DFT results

ordered In0.5Ga0.5P (P3m1), uniaxial strain ε = +1% along [11-20]
functional: PBEsol
elastic strain energy: 0.717 meV per atom
uniaxial tensile stress (negative in compression): 1.022 GPa

Fe2PBr (R3m)
functional: PBE
formation energy per atom: 0.1 eV per atom